F adsorbed on clean GaAs(110), coverage 11.8 nm⁻², lateral cell area of 1.35 nm² | r²SCAN+rVV10 (remark: a rebuilt layer, which a real surface needn't reach; this method missed its lab check on level shifts) | highest occupied level of the slab's upper half (relative to vacuum): -6.98 eV | lowest unoccupied level of the slab's upper half (relative to vacuum): -5.45 eV
rearranged form of fluorinated α-Al2O3(1-102), with terminal F and bridging F, after replacing 1.6 O per nm² by 2 F each, lateral cell area of 1.22 nm² | r²SCAN+rVV10 (remark: a rebuilt layer, which a real surface needn't reach) | highest occupied level of the slab's upper half (relative to vacuum): -9.34 eV | lowest unoccupied level of the slab's upper half (relative to vacuum): -2.84 eV
initially bare anatase TiO2(001), after adsorbing 3.1 HBr per nm², 1.28 nm² cell | HSE06//r²SCAN+rVV10 (remark: a rebuilt layer, which a real surface needn't reach; the starting surface has a lower form) | highest occupied level of the slab's upper half (relative to vacuum): -8.21 eV | lowest unoccupied level of the slab's upper half (relative to vacuum): -5.26 eV
α-quartz SiO2(0001) with 9.7 F per nm², after replacing 0.7 O per nm² by 2 F each, lateral cell area of 1.44 nm² | HSE06//r²SCAN+rVV10 | highest occupied level of the slab's upper half (relative to vacuum): -10.52 eV | lowest unoccupied level of the slab's upper half (relative to vacuum): -1.88 eV
0.8 O per nm² adsorbed on Ge(100)-(2×1) with both atoms of every dimer singly capped by Cl, lateral cell area of 1.28 nm² | HSE06//r²SCAN+rVV10 (remark: a rebuilt layer, which a real surface needn't reach; r2SCAN+rVV10 missed its lab check on level shifts) | highest occupied level of the slab's upper half (relative to vacuum): -6.70 eV | lowest unoccupied level of the slab's upper half (relative to vacuum): -4.95 eV
amorphous Si2N2O slab with 1.7 NH2, 3.4 OH and 3.4 NH per square nanometre, after adsorbing 6.8 HCl per square nanometre, lateral cell area of 1.18 nm² | HSE06//r²SCAN+rVV10 (remark: a rebuilt layer, which a real surface needn't reach; one patch of a glass that a learned potential made; the starting surface has a lower form) | highest occupied level of the slab's upper half (relative to vacuum): -7.38 eV | lowest unoccupied level of the slab's upper half (relative to vacuum): -1.78 eV
AlN(0001) slab with F at three per four uppermost Al atoms, after 2.0 N per nm² were each swapped for 3 F, lateral cell area of 1.00 nm² | HSE06//r²SCAN+rVV10 (remark: a rebuilt layer, which a real surface needn't reach; the polar slab has an unscreened field) | highest occupied level of the slab's upper half (relative to vacuum): -7.70 eV | lowest unoccupied level of the slab's upper half (relative to vacuum): -2.74 eV
Cl-substituted rutile GeO2(110) (initially bare, 5.6 O/nm² replaced, 2 Cl per O), lateral cell area of 1.07 nm² | r²SCAN+rVV10 (remark: a rebuilt layer, which a real surface needn't reach; sensitive to the slab's thickness) | highest occupied level of the slab's upper half (relative to vacuum): -7.75 eV | lowest unoccupied level of the slab's upper half (relative to vacuum): -4.41 eV
OH-covered m-ZrO2(001) with 7.5 nm⁻² bridge-bonded OH, lateral cell area of 1.07 nm² | r²SCAN+rVV10 | highest occupied level of the slab's upper half (relative to vacuum): -7.09 eV | lowest unoccupied level of the slab's upper half (relative to vacuum): -2.69 eV
TiO2-terminated tetragonal SrTiO3(001), initially bare, with 5.0 O per nm² each replaced by 2 Br, lateral cell area of 1.21 nm² | r²SCAN+rVV10 (remark: a rebuilt layer, which a real surface needn't reach) | highest occupied level of the slab's upper half (relative to vacuum): -6.70 eV | lowest unoccupied level of the slab's upper half (relative to vacuum): -4.91 eV
initially bare Si(100), with buckled dimers (p(2×2)), after adsorbing 10.2 N per nm², 1.18 nm² cell | r²SCAN+rVV10 (remark: a rebuilt layer, which a real surface needn't reach; this method missed its lab check on level shifts) | highest occupied level of the slab's upper half (relative to vacuum): -4.74 eV | lowest unoccupied level of the slab's upper half (relative to vacuum): -4.24 eV
diamond(100)-(2×1):H (one H on each dimer atom) with 1.0 HCl/nm² adsorbed, lateral cell area of 1.01 nm² | HSE06//r²SCAN+rVV10 (remark: a rebuilt layer, which a real surface needn't reach; r2SCAN+rVV10 missed its lab check on level shifts) | highest occupied level of the slab's upper half (relative to vacuum): -5.25 eV | lowest unoccupied level of the slab's upper half (relative to vacuum): -0.62 eV
initially bare GaN(10-10), after replacing 3.0 N per nm² by 3 F each, lateral cell area of 0.99 nm² | r²SCAN+rVV10 | highest occupied level of the slab's upper half (relative to vacuum): -9.04 eV | lowest unoccupied level of the slab's upper half (relative to vacuum): -6.06 eV